LiOH, neutral O vacancy in a sheet, 24-atom cell | r2SCAN | thickness d from the bottommost to the topmost atom 3.594 Å | mean outward displacement of first-shell atoms from the defect site -1.023 Å | displacement d_max of the most displaced host atom 1.023 Å